With HSE06 on r²SCAN geometries, we obtain for Li_Ga at an a-type edge threading dislocation in GaN (No. 186) (Burgers vector 1/3⟨11-20⟩, line along [0001], glide plane (1-100), core structure: 5/7 ring, one defect per 10.4 Å of line) (remark: the same calculation in r2SCAN missed its lab check in Si) an E_b to the dislocation, attraction positive, E_F − E_VBM = 51% of E_g, q = 0 at the core and -2 in the bulk of 2.99 eV, an E_b to the dislocation (q = 0, E_b > 0 attractive) of 4.66 eV and an E_b to the dislocation (q = -2, E_b > 0 attractive) of 0.98 eV.
Calculations on an O atom (bonded to 1 In and 2 Ga at 1.85 to 2.21 Å) in amorphous 3:1:1 indium-gallium-zinc oxide (quenched sample no. 6, free of defects) with LAK on r²SCAN geometries (remark: such values missed their lab check; a learned potential made the glass) yield a ¹⁷O QCC (C_Q) of 3.18 MHz.
With harmonic transition-state theory on optB88-vdW//rev-vdW-DF2, we obtain for the reaction NiCl* + H* → Ni* + HCl* on Al-terminated Ni2Al3(10-11) (remark: the same calculation in rev-vdW-DF2 missed its lab check on barriers; the path's real top is probably higher; only an estimate, as no saddle converged) a 200 °C forward rate constant per site at unit coverages, log10(k/s⁻¹) of -11.9, a 300 °C forward rate constant per site at unit coverages, log10(k/s⁻¹) of -7.3, a 400 °C forward rate constant per site at unit coverages, log10(k/s⁻¹) of -4.1 and a log10(k_rev/s⁻¹) at 300 °C, per site at unit coverages of 12.7.
Calculations on the band of the rock of CH3 bonded to Si (mixed with the Si-O stretch of OH bonded to Si; the highest in wavenumber of 3 such; 3 modes per cell) at the reacting site after the step O-H* + SiMe3(NMe2) → O-SiMe3* + HNMe2 on OH-terminated 4H-SiC(0001) (one OH per surface Si atom) (in-plane cell area of 1.0 nm²) with r²SCAN+rVV10 (remark: an idealized termination; the product may have lower forms) yield a share of the assigned vibration in the band of 60 %.
With r²SCAN on HSE06 geometries, we obtain for a S–Te defect pair (S_Si–Te_Si) in diamond cubic Si (No. 227) (charge +1, spin 1/2, about Cs symmetry, nucleus: Si with 1 S at 2.29 Å and 3 Si at 2.33 to 2.36 Å, 3.97 Å from the atom with the most spin) (remark: probably depends on the cell's size; sensitive to the k-mesh; the isotropic part lacks core polarization) an A_iso(²⁹Si) of -25.0 MHz and a b(²⁹Si) (A∥ = a + 2b) of -7.66 MHz.
Calculations on one H2O molecule in a-Hf2Si2O5N2 (at one cell's bottleneck, in a ring of 3 Hf, 2 Si, 1 N and 4 O atoms, centred 1.84 Å from the nearest atom of the undisturbed glass, closest contact H to O 1.45 Å) with r²SCAN+rVV10 (remark: not checked against measurements; a learned potential made the glass; for the intact gas, which may also react with the glass) yield a permeation activation energy E_P (maximum along the most favorable pathway through the glass, measured from the free gas) of 1.39 eV, a diffusion barrier (highest point on the lowest-barrier path through the glass, relative to the lowest-energy site) of 2.74 eV and a zero-point energy correction to the permeation barrier of 0.15 eV.
With harmonic transition-state theory on optB88-vdW//rev-vdW-DF2, we obtain for the reaction Co(iPr-amd)2* → Co(iPr-amd)* + iPr-amd* on Si-terminated CoSi2(111) (iPr-amd: N,N'-diisopropylacetamidinate) (remark: the same calculation in rev-vdW-DF2 missed its lab check on barriers) a log10(k_1/s⁻¹), forward step, T = 200 °C of 7.8, a log10(k_1/s⁻¹), forward step, T = 300 °C of 8.6, a log10(k_1/s⁻¹), forward step, T = 400 °C of 9.2 and a log10(k_rev/s⁻¹) at 300 °C, per site at unit coverages of -12.7.
Calculations on the band of the Si-O stretch of OH bonded to Si (mixed with the motion of the slab's own bonds; bend of OH bonded to Si; the higher in wavenumber of 2 such; 2 modes per cell) at the reacting site before the step O-MoCl4* + N2H4 → O-MoCl3(NHNH2)* + HCl (earlier: MoCl5 binds at O-H and loses Cl as HCl) on α-cristobalite SiO2(101) surface with 4.9 single silanol groups per nm² (in-plane cell area of 1.6 nm²) with PBEsol (remark: not checked against measurements) yield an integrated IR absorption intensity per cell, polarised along the surface normal of 130 km/mol.